According to MACE-MPA-0 (machine-learned potential), BeZn (space group R$\bar{3}$m) has a formation energy of 0.10 eV per atom.